Simulation summary

## atomic O adsorbed on Ru(0001) precovered with 2.9 PF3 per nm², 1.02 nm² cell
rev-vdW-DF2 results
shortest bond from adsorbate O to surface Ru: 1.98 Å